| Compound | Space group | Case | Functional | Remark | Result |
|---|---|---|---|---|---|
| hydroxylated anatase TiO₂(001) surface (4.7 terminal OH/nm²) | - | O atom (bonded to H and C; accepting an H bond from O, donating 2 H bonds to O) of intact adsorbed acetylacetone (enol), surface concentration Γ = 0.78 nm⁻² | HSE06 ΔSCF on r2SCAN+rVV10 geometries | the real surface's full reconstruction is left out | O 1s BE (vs. E_vac of the adsorbate-free surface, one-point calibration to experiment) 539.06 eV; ΔBE(O 1s) vs. the substrate peak 3.30 eV |
| GaAlSb2 | P-4m2 | interstitial C, an ordered alloy | hybrid DFT (HSE06) | a lower state may be missing; spin-orbit coupling matters here, and is left out; a charge may not be stable; this method missed its lab check | ε(+/0) − E_v 0.11 eV; donor ionization energy (+/0) 0.98 eV; acceptor ionization energy (0/−) 0.83 eV; E_c − ε(0/−) 0.27 eV |
| single sulfur atom in place of Si in the top plane of the Si/Ti-terminated C54 TiSi₂ (131) surface | - | lattice constants ordered a < b < c | r2SCAN+rVV10 on rescaled rev-vdW-DF2 geometries | the same calculation in rev-vdW-DF2 missed its lab check on pure metals | substitution energy of S for Si (S referenced to gas-phase H₂S minus H₂, Si to solid Si) -1.55 eV; segregation energy E_seg with respect to the same type of site at a depth of 4.6 Å (negative if this site is favoured) -1.30 eV |
| monoclinic As2Se3 | P21/c | Be on As's site, on the 4e site with 3 Se neighbours at a mean 2.42 Å | hybrid DFT (HSE06) | - | closest beryllium–selenium distance, charge state +1 2.15 Å; off-centre displacement of the Be atom at charge +1 1.42 Å; closest beryllium–selenium distance, charge state -1 2.13 Å; off-centre displacement of the Be atom at charge -1 1.02 Å |
| cubic Y2O3 | Ia-3 | Al on Y's site next to Al on Y's site, charge -1, spin 1/2, on the Y site with 6 O at a mean 2.28 Å and the Y site with 6 O at a mean 2.28 Å, about C1 symmetry, nucleus: Y with 6 O at 2.27 to 2.35 Å, 3.8 Å from the atom with the most spin | DD-PBE0 on HSE06 geometries | hardly checked against measurements for such a metal; the orbital term is left out, and may be large; the isotropic part lacks core polarization | A_iso(⁸⁹Y) -21.2 MHz; ⁸⁹Y uniaxial hyperfine constant (A∥ − a_iso)/2 -1.14 MHz |
| hafnia | Pca2₁ | F_O–Mg_Hf pair, charge 0, spin 1/2, on the O site with 3 Hf at a mean 2.10 Å, about C1 symmetry, nucleus: Hf with 7 O at 2.02 to 2.24 Å, 2.24 Å from the atom with the most spin | hybrid DFT (HSE06) | this charge is never the stable one; the electron may be partly the host's own; the isotropic part lacks core polarization | ¹⁷⁷Hf isotropic hyperfine parameter a_iso -16.0 MHz; dipolar ¹⁷⁷Hf hyperfine coupling constant T (A∥ = a_iso + 2T) 0.33 MHz |
| amorphous La2Hf2O7 | - | reaction La-O + NH3 → La-NH2 + H-O of one molecule with one La-O bond, at one 2.55 Å bond picked as typical, with the attacked La bonded to 8 O, and the leaving O to 1 Hf and 3 La at angles of 90°, 102° and 103° to the bond | PBE0-D3(BJ) on r2SCAN+rVV10 geometries | barely checked against measurements; a learned potential made the glass; other bonds change too; probably about 0.2 eV too low, to judge by coupled cluster on molecules; the search is unsure in glasses with a metal; the energy may include a settling of the glass; a higher saddle may lie on the way | TS energy (relative to the isolated molecule and bare glass) 1.66 eV |
| zirconium orthosilicate | I4₁/amd | Y_Zr–Y_Zr pair, charge -1, spin 1/2, about Cs symmetry, nucleus: O with 1 Si at 1.61 Å, 1 Y at 2.23 Å and 1 Zr at 2.23 Å, 2.97 Å from the atom with the most spin, mean of 2 alike | r2SCAN on HSE06 geometries | - | Voronoi atomic spin population ρ 0.034 electrons |
| amorphous In-Ga oxide (In:Ga = 1:2) | - | Ga atom (bonded to 4 O; 3.12 Å from the defect) at interstitial H (charge -1; as a hydroxyl; nearest metals Ga at 2.4 Å, In at 2.7 Å, Ga at 2.8 Å, Ga at 3.1 Å and Ga at 3.2 Å) | HSE06 on r2SCAN geometries | such values missed their lab check; a learned potential made the glass; metals trap two of the electrons, and in HSE06 such forms are almost never as stable as charge +1; includes a lasting rearrangement of the glass | ⁷¹Ga QCC (C_Q) -29.8 MHz |
| aqueous H₂O₂ with HF oxidizing the Ge-Ge bond of the germanium model cluster GeH(OH)₂-GeH₃ | - | 1 mol dm⁻³ preassociated etchant, 3 further water molecules treated explicitly, oxidation in more than one elementary step | ωB97M-V/SMD//B3LYP-D4 | this method missed its lab check; the change with temperature is unreliable; ωB97M-V's barriers for Ge and SiGe are far above those from measured etch rates | largest free energy barrier at 80 °C measured from the reactants or any preceding minimum 125.6 kJ mol⁻¹; base-10 logarithm of the per-bond Eyring rate in s⁻¹ at 80 °C and a pre-associated etchant concentration of 1 mol L⁻¹ -5.7 |
| silicon | - | In_Si–Niᵢ pair, charge 0, spin 1/2, about Cs symmetry, nucleus: Ni with 5 Si at 2.27 to 2.37 Å and 1 In at 2.53 Å, part of the defect and with the most spin | hybrid DFT (HSE06) | transition-metal guests' couplings missed their lab check; much of the isotropic part may be the PAW potential's error; the orbital term is left out, and may be large | isotropic ⁶¹Ni hyperfine interaction 55.2 MHz |
| MgO | Fm-3m | Al on Mg's site next to Ti on Mg's site, charge 0, spin 3/2, about C2v symmetry, nucleus: O with 6 Mg at 2.09 to 2.11 Å, 3.63 Å from the atom with the most spin, mean of 4 alike | DD-PBE0 on HSE06 geometries | - | ¹⁷O Fermi contact term -2.48 MHz; ¹⁷O anisotropic HFCC A_aniso (A∥ = A_iso + 2A_aniso) -0.32 MHz; eQV_zz/h at the ¹⁷O nucleus -0.31 MHz; Voronoi atomic spin population ρ 0.006 electrons |
| amorphous In-Ga oxide (In:Ga = 1:5) | - | Ga atom (bonded to 4 O; 3.83 Å from the defect) at an O vacancy with one H 2.2 Å away (charge -1; as H on metal; the missing O was bonded to 3 Ga; the metals nearest to the vacant site are Ga at 1.5 Å, Ga at 1.6 Å, Ga at 2.2 Å, In at 3.2 Å and Ga at 3.4 Å) | DFT (r2SCAN) | such values missed their lab check; a learned potential made the glass; metals trap two of the electrons, and in HSE06 such forms are almost never as stable as charge +1 | ⁷¹Ga QCC (C_Q) 18.6 MHz; quadrupole asymmetry parameter η 0.14 |
| Mo(110) with half a monolayer of O adsorbed at three-fold hollows in a (2×1) pattern | - | O atom (in ClMoO2; bonded to Mo, and to 2 Mo of the surface) of the adsorbed product of the step MoO2Cl2 → MoO2Cl* + Cl*, surface concentration Γ = 0.89 nm⁻² | r2SCAN+rVV10 | the product may have lower forms | O–Mo bond length 1.87 Å; distance from O to the nearest surface Mo atom 2.12 Å; O-Mo bond length to surface (max) 2.27 Å; perpendicular height above the outermost heavy atom of the adsorbate-free substrate 0.6 Å |
| SiH₄ adsorbed on Si-terminated MnP-type RhSi(011) (axes b < a < c) precovered with 10.1 F per nm² | - | 1.58 nm² surface supercell | RPBE//rev-vdW-DF2 | the same calculation in rev-vdW-DF2 missed its lab check on clean surfaces; the surface itself rearranges; the layer rearranges into a lower form than its reference; an adsorbed state may be short-lived; it may split as it lands; may include a further rebuilding of the surface; it binds differently on the clean surface | change in adsorbate binding energy from the clean surface (positive = weakened, negative = strengthened) 0.01 eV |
| polar orthorhombic (Pca21) Hf0.5Zr0.5O2 | - | (101) film at +2% biaxial strain, one quasi-random Hf16Zr16O64 cell, uniform polarization reversal with oxygen crossing the cation planes, through Pbcm | DFT-LDA | the same calculation in r2SCAN+rVV10 missed its lab check; real films switch at far lower fields | intrinsic E_c from the steepest slope of the path (forward) 18.4 MV/cm; E_c (intrinsic, max. path slope, backward) 18.5 MV/cm |
| amorphous In-Ga-Zn oxide (In:Ga:Zn = 1:2:1) | - | O atom (bonded to 2 Ga and 1 Zn; 2.94 Å from the defect) at an O vacancy (charge +2; the missing O was bonded to 2 In, 1 Ga and 1 Zn; nearest metals In at 2.3 Å, In at 2.5 Å, Ga at 2.5 Å, Zn at 2.5 Å and In at 3.3 Å) | DFT (r2SCAN) | not checked against measurements; a learned potential made the glass; without the cell's charged background, about 0.2 eV higher per unit of positive charge; with the core hole its sign may differ | O 1s binding energy shift without final-state effects, relative to the O average in the defect-free film 0.46 eV; initial-state oxygen 1s core-electron binding energy minus that of the same atom without the defect 0.53 eV |
| tetragonal (P42/nmc) HfO2 with Sr on 6.25% of the cation sites and Nb on 12.5% of the cation sites | - | stress-free, one quasi-random Hf26Nb4Sr2O64 cell | DFT (PBEsol) | the same calculation in r2SCAN+rVV10 missed its lab check; the tetragonal cell is distorted, and is tetragonal only on average | total energy relative to the ferroelectric orthorhombic phase (Pca21) 22.9 meV per formula unit |
| O diffusion toward the bulk at the Ru(10-11) surface | - | weakest-bound atom of a 10.6 atoms/nm² O adlayer (7 per supercell), from its preferred adsorption site to its preferred subsurface site in the top 2.15 Å, others still adsorbed | rev-vdW-DF2 + harmonic transition-state theory | not checked against measurements | common logarithm of the first-order rate constant (s⁻¹) at 200 °C -15.2; common logarithm of the first-order rate constant (s⁻¹) at 300 °C -10.3; common logarithm of the first-order rate constant (s⁻¹) at 400 °C -6.9 |
| amorphous oxide of In and Ga in the atomic ratio 3:1 | - | O atom (of a hydroxyl; neighbours Ga at 2.00 Å (which has 6 O), In at 2.14 Å (6 O); H at 0.979 Å; 0.98 Å from the defect) at interstitial H (charge +1; as a hydroxyl; nearest metals Ga at 2.5 Å, In at 2.5 Å, Ga at 2.7 Å, In at 2.7 Å and Ga at 3.0 Å), 1 eV line broadening, absolute energy scale set by the measured peak of ZnO | LAK with a full core hole on r2SCAN geometries | such values missed their lab check; a learned potential made the glass; includes a lasting rearrangement of the glass | O K-edge XANES onset energy at σ = 0.25 Mb 533.15 eV; O K-edge XAS centroid (528–548 eV) 539.23 eV; X-ray absorption peak energy E_p (O K edge, 1st of 2 peaks) 537.6 eV; O K-edge absorption peak energy (2nd of 2 peaks) 540.3 eV |
| (Zr_Mg)_2(Li_Mg)_4 in rock-salt MgO, 16-f.u. cell | - | most stable configuration found, fully relaxed, C2/m symmetry, pseudocubic a ≤ b ≤ c | PBEsol on r2SCAN+rVV10 geometries | this method missed its lab check | optical dielectric constant along the a axis 3.54; optical dielectric constant along the b axis 3.51; clamped-ion dielectric constant in the c direction 3.51 |
| amorphous 5:1:6 indium-gallium-zinc oxide | - | Zn atom (neighbours O at 1.89, 1.94, 2.02 and 2.08 Å; nearest metal In at 2.90 Å), melt-quench model no. 6, without defects | LAK ΔSCF on r2SCAN geometries | not checked against measurements; a learned potential made the glass | ΔBE(Zn 2p) relative to the Zn mean in the defect-free film 0.14 eV |
| dissociation of adsorbed SiH₂Cl₂ into adsorbed SiHCl₂ and H on W-covered, Si-terminated tetragonal WSi₂(112) (18.5 W nm⁻²) | - | 1.24 nm² surface supercell | harmonic transition-state theory on rev-vdW-DF2 | this method missed its lab check on clean surfaces' barriers; the layer is metastable; only an estimate, as no saddle converged; may be too fast, as any rise to the separated fragments isn't counted; a reactant or product has no intact minimum; further bonds break past the saddle | log10 γ at 300 °C, γ = reaction probability per gas-surface collision 0.0 |
| polar orthorhombic (Pca21) Hf₀.₇₅Zr₀.₂₅O₂ with Ca on 3.12% of the cation sites and compensating vacancies on 1.56% of the O sites | - | fully relaxed, one Hf₂₃Zr₈CaO₆₃ SQS, uniform shift-across (SA) switching path through Pbcm, O passing through the cation planes | r2SCAN+rVV10 | this method missed its lab check; real films switch at far lower fields | intrinsic E_c from the steepest slope of the path (forward) 17.5 MV/cm; E_c (intrinsic, max. path slope, backward) 17.7 MV/cm |